{"formula": "HfAuZn4", "sg": "P6/mmm", "case": "neutral point defect Au_{Hf}, 36-atom cell", "xc": "DFT-PBEsol", "density of states within about 0.4 eV of the Fermi energy [states/eV per atom]": 0.345}
{"formula": "Ga4BP5", "sg": "R3m", "case": "(11-20) surface plane, 5.6 Å film", "xc": "DFT-HSE06", "calculated direct gap Eg,dir [eV]": 0.862}
{"formula": "Y4GaAsS2", "sg": "P2/m", "case": "neutral Ga-on-S antisite (site 1 of 2), 32-atom cell", "xc": "DFT-HSE06", "density of states within about 0.4 eV of the Fermi energy [states/eV per atom]": 0.316}
{"formula": "Mg3SSe2", "sg": "Immm", "case": "(1 0 0) surface plane, 3.8 Å film", "xc": "DFT-HSE06", "calculated energy gap [eV]": 3.02}
{"formula": "Hf6Al2N", "sg": "Fm-3m", "case": "(1 1 1) surface plane, 15.0 Å film", "xc": "DFT-PBEsol", "density of states within about 0.2 eV of the Fermi energy [states/eV per atom]": 0.937}
{"formula": "FeIr2Rh", "sg": "Pmm2", "xc": "rev-vdW-DF2", "remark": "not the ground state", "density of states within about 0.2 eV of the Fermi energy [states/eV per atom]": 1.182, "Fermi velocity averaged over the Fermi surface [10⁵ m/s]": 3.391, "spin polarisation in the vicinity of the Fermi level [%]": -9.36, "largest atomic spin magnetic moment [μB]": 2.217}
{"formula": "Sc2TeSe", "sg": "P63/mmc", "case": "(11-20) surface, 5.8 Å film", "xc": "DFT-PBEsol", "density of states within about 0.4 eV of the Fermi energy [states/eV per atom]": 0.688}
{"formula": "rhombohedral β-CuCNS", "case": "point defect Mo_{Cu}, 1 in 8", "xc": "DFT-HSE06", "remark": "doubtful: it includes the strain energy of another functional's geometry", "substitution energy E_sub [eV]": 3.70}
{"formula": "MgLaNiAl", "sg": "Cmc21", "case": "(110) surface, 7.9 Å film", "xc": "HISS+SOC", "calculated energy gap [eV]": 0.00}
{"formula": "TiNbSe", "sg": "P4/nmm", "xc": "HSE12+SOC", "calculated energy gap [eV]": 0.00}
{"formula": "wolframite-type scandium orthotantalate", "case": "point defect C_{O} (next to 2 Sc and 1 Ta), 1 in 16", "xc": "DFT-r2SCAN", "total spin magnetic moment of the cell [μB]": 2, "largest atomic spin magnetic moment [μB]": 1.081}
{"formula": "FrLiHgSe2", "sg": "I-4m2", "case": "(1 0 0) surface plane, 8.8 Å film", "xc": "HSE03", "calculated direct gap Eg,dir [eV]": 2.057}
{"formula": "CaAg2Se2", "sg": "P-3m1", "case": "(11-20) surface, 6.4 Å film", "xc": "r²SCAN+D4", "VBM depth below vacuum [eV]": 4.89}
{"formula": "InGa5TeSe5", "sg": "Cm", "case": "2D sheet, 1 layer", "xc": "r²SCAN+D3(BJ)", "calculated energy gap [eV]": 2.17}
{"formula": "Hf2TiNbN4", "sg": "I-4m2", "case": "(1 0 0) surface plane, 4.4 Å film", "xc": "DFT-PBEsol", "density of states within about 0.2 eV of the Fermi energy [states/eV per atom]": 0.522}
{"formula": "MoPtNi2", "sg": "I4/mmm", "case": "neutral point defect V_{Mo}, 32-atom cell, from the pure elements", "xc": "SOGGA", "E_f [eV]": 1.45}